{"compound": "one F atom replacing one O atom in amorphous In-Ga-Zn oxide (In:Ga:Zn atomic ratio 10:1:1)", "method": "DD-PBE0", "remark": "a learned potential made the glass; not checked against measurements; some sites trap no further electrons; some of its traps are shallow in r2SCAN, and may ionise in a larger cell", "standard deviation over sites of the transition level (+1/-1) [eV]": 0.39}
{"compound": "B2 RuAl", "space_group": "Pm-3m", "system": "Fe at the Al position", "method": "DFT-r2SCAN", "remark": "not checked against measurements", "isotropic principal value of the elastic dipole (positive if it expands the crystal) [eV]": -1.3}
{"compound": "aqueous speciation reaction [Hf(OH)4(H2O)2] + C2H4O2 = [Hf(C2H3O2)(OH)3(H2O)2] + H2O", "system": "ligand, in any protonation state: acetate", "method": "ωB97M-V/SMD//B3LYP-D4 with no outer waters", "remark": "not checked against measurements, and ωB97M-V/SMD's mean absolute error on binding constants is 8.1 log units", "log10 of the equilibrium constant at 25 °C": 5.4, "standard Gibbs energy of reaction at 25 °C [kJ/mol]": -30.9}
{"compound": "NH2/H-terminated Si(100)-(2×1) (one of each per dimer, all NH2 on the same side of the dimer row)", "system": "reaction NH2* + aniline → NHPh* + NH3 (surface group's replacement), 1.18 nm² cell", "method": "transition-state theory on HSE06-D3(BJ)//r²SCAN+rVV10", "remark": "not checked against measurements", "log10 of the rate constant of crossing the barrier in s⁻¹ (from the adsorbed state, 100 °C)": -6.2, "log10 of the rate constant of crossing the barrier in s⁻¹ (from the adsorbed state, 200 °C)": -2.3, "log10 of the rate constant of crossing the barrier in s⁻¹ (from the adsorbed state, 300 °C)": 0.1, "log10 of the rate constant of crossing the barrier in s⁻¹ (from the adsorbed state, 400 °C)": 1.9}
{"compound": "free-standing brookite TiO2(100) slab with 6 cation layers", "system": "indexed on a 9.2 × 5.4 × 5.1 Å cell, with 1 H2O taken up on each face per 28 Å² cell", "method": "r²SCAN+rVV10", "remark": "not checked against measurements; sensitive to the arrangement of H", "magnitude of the difference between its faces' vacuum levels [eV]": 0.00, "change in ionisation energy from the bare film (from the bulk band edge, mean of both faces) [eV]": -0.57}
{"compound": "gaseous Ti(NMe2)2", "system": "name: bis(dimethylamido)titanium", "method": "PBE0-D3(BJ)//ωB97X-D3(BJ)", "remark": "the singlet is spin-contaminated, so the true gap is probably about twice this", "electronic energy of the singlet relative to the triplet [eV]": 0.34}
{"compound": "clean molybdenum (110) surface", "system": "reaction [C4H9S]* + AlEt3 → Et* + [C4H9S]AlEt2 (AlEt3 = triethylaluminium) at a full inhibitor layer of butanethiol (bound by BuSH → C4H9S* + ½ H2; 5.9 per nm²), 1.54 nm² cell", "method": "rev-vdW-DF2//r²SCAN+rVV10", "remark": "not checked against measurements; from a constrained structure, not a true saddle", "transition-state energy (relative to the separated reactants) [eV]": 3.49, "activation barrier (from the adsorbed state) [eV]": 3.98}
{"compound": "polar Pca2₁ phase of Hf0.5Zr0.5O2 with 12.5 cat.% Y and compensating vacancies on 3.12% of O sites", "system": "(111) film at +2% biaxial strain, one quasi-random Hf14Zr14Y4O62 cell", "method": "r²SCAN+rVV10", "remark": "not checked against measurements; the polar phase is strongly distorted", "mean optical permittivity": 4.72}
{"compound": "polar orthorhombic (Pca21) Hf0.5Zr0.5O2", "system": "(111) film at +3% biaxial strain, one quasi-random Hf16Zr16O64 cell, uniform polarization reversal with oxygen crossing the cation planes, through Pbcm", "method": "DFT (LDA)", "remark": "the same calculation in r2SCAN+rVV10 missed its lab check; real films switch at far lower fields", "intrinsic coercive field from the path's steepest slope (forward) [MV/cm]": 17.3, "intrinsic coercive field from the path's steepest slope (backward) [MV/cm]": 17.5}
{"compound": "free pair of neutral selenium and osmium atoms", "system": "lowest electronic state found, classical scattering by the repulsive part of the potential, Os striking Se at rest, by laboratory energy", "method": "scalar-relativistic r²SCAN", "remark": "not checked against measurements", "nuclear stopping cross section (at 341 eV) [eV Å²]": 666, "nuclear stopping cross section (at 1023 eV) [eV Å²]": 1320, "nuclear stopping cross section (at 3409 eV) [eV Å²]": 2490, "nuclear stopping cross section (at 10227 eV) [eV Å²]": 4160}
{"compound": "adsorbed Ti(CH3)Cl3 + adsorbed H → adsorbed Ti(CH3)Cl2 + adsorbed HCl on Si-terminated C54-TiSi2(111)", "method": "optB88-vdW//rev-vdW-DF2", "remark": "this method puts whole depositions too far uphill; a pose that displaces a surface atom is lower", "reaction energy (each species adsorbed separately) [eV]": 1.40}
{"compound": "gas-phase bond fission of IrO(OH)2 yielding Ir(OH)2 + O", "method": "r²SCAN-D4//ωB97X-D3(BJ)", "remark": "not checked against measurements; includes a large, rough spin-orbit shift; a ground state's spin is unsure", "bond dissociation energy at 0 K [eV]": 5.20}